FrTl2Cl3(1 0 0) surface [I4/mmm, tetragonal], 7.0-Å-thick slab
functional: N12-SX
E_vac − E_CBM: 2.14 eV

MgAuP(11-20) surface [P3m1, trigonal], 8.2-Å-thick slab
functional: HISS+SOC
remark: doubtful: this k-mesh is coarse for a metal
E_vac − E_CBM: 4.00 eV

HfSn2S6 [P-31m, trigonal], 2D sheet, number of layers: 3
functional: SCAN
E_vac − E_CBM: 5.82 eV

Sc2Te3 [R-3c], (10-11) surface, 8.9 Å film
functional: HSE06 hybrid DFT
E_vac − E_CBM: 4.09 eV

KTl2Br3(0 1 0) surface [Immm, orthorhombic], 13.1-Å-thick slab
functional: r2SCAN meta-GGA
E_vac − E_CBM: 2.12 eV

Sr2GeO4 [Fddd], (010) surface, 13.0 Å film
functional: r2SCAN+D3(BJ)-ATM
E_vac − E_CBM: 2.22 eV

MgPb2SSe2(1 0 0) surface [Imm2, orthorhombic], 10.2-Å-thick slab
functional: HSE06 hybrid DFT
E_vac − E_CBM: 3.71 eV

Mn2GeSe4(1 0 1) surface [I-42m, tetragonal], 15.2-Å-thick slab
functional: HSE06 hybrid DFT
remark: not the ground state; doubtful: this k-mesh is coarse for a metal
E_vac − E_CBM: 4.52 eV